Hf3SiGe2O12 (P2) was studied in DFT-r2SCAN (remark: doubtful: it includes the strain energy of another functional's geometry), where its energy of formation equals -2.9 eV/atom. InTi2C MAX phase was studied in DFT-PBE, where its lattice constant a equals 3.145 Å, its lattice constant c equals 14.21 Å, its density equals 6.073 g/cm³ and its mean distance to the nearest neighbour equals 2.357 Å. As measured, it has a = 3.13, c = 14.06 Å (MAX phase) and a density of 6.2 g/cm³ (theoretical density from lattice parameters).